Calculated properties

Task: estimate the r2SCAN+U result for MnCoMgO4 [P2/m].
Answer: m_e* along b 1.1 m_0 and effective electron mass at 5° to the a direction 12 m_0

Q: What does r2SCAN give for ThLi2GeSe4 [P2/m]?
A: The conduction-band effective mass at 2° from [101] is 0.52 m_0, the m_e* along b is 0.68 m_0 and the m_e* along [10−1] is 5.2 m_0.

Q: What does r2SCAN+U give for WMg2Na3O6 [C2/m]?
A: The electron effective mass along the a axis is 2.0 m_0, the m_e* along b is 8.7 m_0 and the conduction-band effective mass normal to the (001) plane is 39 m_0.

Q: What does r2SCAN+U give for FeSrK2O4 [I-4]?
A: The electron effective mass in the ab plane is 26 m_0 and the electron m* (∥ c) is 29 m_0.

Q: What does r2SCAN+rVV10 give for Ac2NdCs3Te6 [C2/m]?
A: The m_e* along b is 0.45 m_0, the effective electron mass at 4° to the a direction is 0.46 m_0 and the electron mass 4° off the ab-plane normal is 0.63 m_0.

Q: What does r2SCAN give for CuSrAs [I41md]?
A: The electron effective mass in the ab plane is 0.65 m_0 and the electron m* (∥ c) is 18 m_0.

Q: What does r2SCAN+rVV10 give for C10H10Br2CdN2 [Pnnm]?
A: The electron m* (∥ c) is 1.8 m_0, the electron effective mass along the a axis is 13 m_0 and the m_e* along b is 21 m_0.

Task: estimate the r2SCAN+rVV10 result for ScYBrCl2 [C2/m].
Answer: m_e* along b 1.2 m_0, electron mass 5° off the c-axis 2.3 m_0 and electron eff. mass (5° off the (100) normal) 5.1 m_0